DFT results

single Rh adatom on hydroxylated α-Al2O3(0001), with 15.3 bridging OH per nm², no reaction with the surface by HSE06+D3(BJ)//r2SCAN+rVV10 (remark: the same calculation in r2SCAN+rVV10 missed its lab check) → E_bind vs. free atom (> 0 if bound) 1.06 eV
single Ta adatom on Ru(0001), with a quarter layer of O in hcp hollows (2×2), reactive adsorption included by PBEsol (remark: the same calculation in r2SCAN+rVV10 missed its lab check; it reacts with the surface, and a lower structure may well be missing) → E_bind vs. free atom (> 0 if bound) 9.11 eV
individual ruthenium adatom on the surface of monolayer 1T-PtSe2, no reaction with the surface by PBEsol (remark: the same calculation in r2SCAN+rVV10 missed its lab check) → E_bind vs. free atom (> 0 if bound) 3.97 eV
single magnesium adatom on bare TiN(111) ending in Ti, no reaction with the surface by PBEsol (remark: the same calculation in r2SCAN+rVV10 missed its lab check; the program warned about an electronic state; the slab's magnetism may be an artefact) → E_bind vs. free atom (> 0 if bound) 2.13 eV
a single Rh adatom on θ-TaN(0001), with a full layer of NH in the places of the next N, unreacted with the surface by PBEsol (remark: the same calculation in r2SCAN+rVV10 missed its lab check; an idealized termination) → E_bind vs. free atom (> 0 if bound) 2.66 eV
Ag/Mo(110) (single adatom), no reaction with the surface by r2SCAN+rVV10 (remark: this method missed its lab check) → E_bind vs. free atom (> 0 if bound) 3.07 eV
single tungsten adatom on a bare MgO(100) surface, no reaction with the surface by rev-vdW-DF2 (remark: the same calculation in r2SCAN+rVV10 missed its lab check) → E_bind vs. free atom (> 0 if bound) 1.67 eV
single antimony adatom on a bare GaN(10-10) surface, no reaction with the surface by r2SCAN+rVV10 (remark: this method missed its lab check) → E_bind vs. free atom (> 0 if bound) 2.36 eV
isolated Cu adatom on H-passivated Si(111) with one H per top-layer Si atom, no reaction with the surface by r2SCAN+rVV10 (remark: this method missed its lab check; an atom lies within the surface) → E_bind vs. free atom (> 0 if bound) 2.19 eV
single Sb adatom on α-cristobalite SiO2(101) with 4.9 F per nm², no reaction with the surface by PBEsol (remark: the same calculation in r2SCAN+rVV10 missed its lab check) → E_bind vs. free atom (> 0 if bound) 0.03 eV
one Pd adatom on a bare (010)-oriented NiSi surface (Pnma cell with its shortest axis along b), reactive adsorption included by r2SCAN+rVV10 (remark: this method missed its lab check; it reacts with the surface, and a lower structure may well be missing; the thin slab distorts; the surface is metastable, as it has a lower form) → E_bind vs. free atom (> 0 if bound) 5.34 eV
W/Rh(111) (single adatom), no reaction with the surface by r2SCAN+rVV10 (remark: this method missed its lab check; the slab's magnetism may be an artefact) → E_bind vs. free atom (> 0 if bound) 6.37 eV